Calculated properties

| Compound | System | Theory | Substitution energy E_sub [eV] |
|---|---|---|---|
| post-titanite CaGe2O5 | Nb substituting for Ge (Nb_Ge) (6-fold site), 1 in 8 | r²SCAN | -2.12 |